Computed values

Calculations on W5Si3 (pentatungsten trisilicide) (space group I4/mcm, #140) (exactly stoichiometric) with PBEsol + transition-state theory with r2SCAN vibrations (remark: the same calculation in r2SCAN missed its lab check on diffusion in compounds; leaves out a mechanism that could be faster; a lower path may exist) yield a local Arrhenius slope −k_B ∂ln D/∂(1/T) at 300 °C for net-transport, non-tracer D of W along c of 3.38 eV, a lg D of W parallel to c at 100 °C, mass-transport diffusivity rather than tracer diffusivity, D in cm² s⁻¹ of -46.8, a lg D of W parallel to c at 300 °C, mass-transport diffusivity rather than tracer diffusivity, D in cm² s⁻¹ of -30.9 and a lg D of W parallel to c at 400 °C, mass-transport diffusivity rather than tracer diffusivity, D in cm² s⁻¹ of -26.5.
Calculations on Al5W (space group P6322, #182) (0.2 at.% Al-rich) with PBEsol + transition-state theory with r2SCAN vibrations (remark: the same calculation in r2SCAN missed its lab check on diffusion in compounds; a lower path may exist) yield a local Arrhenius slope −k_B ∂ln D/∂(1/T) at 300 °C for net-transport, non-tracer D of W along c of 4.99 eV, a lg D of W parallel to c at 100 °C, mass-transport diffusivity rather than tracer diffusivity, D in cm² s⁻¹ of -69.4, a lg D of W parallel to c at 300 °C, mass-transport diffusivity rather than tracer diffusivity, D in cm² s⁻¹ of -45.9 and a lg D of W parallel to c at 400 °C, mass-transport diffusivity rather than tracer diffusivity, D in cm² s⁻¹ of -39.4.
With PBEsol + transition-state theory with r2SCAN vibrations, we obtain for W (wolfram) (space group Im-3m, #229) (remark: the same calculation in r2SCAN missed its lab check on diffusion in compounds, but not in pure metals) a -d ln D/d(1/k_BT) at 300 °C, D being the net-transport (not tracer) diffusivity of W of 5.13 eV, a base-10 logarithm of the net-transport diffusion coefficient of tungsten, as distinct from its tracer value, in cm²/s at 100 °C of -70.6, a base-10 logarithm of the net-transport diffusion coefficient of tungsten, as distinct from its tracer value, in cm²/s at 300 °C of -46.4 and a base-10 logarithm of the net-transport diffusion coefficient of tungsten, as distinct from its tracer value, in cm²/s at 400 °C of -39.7.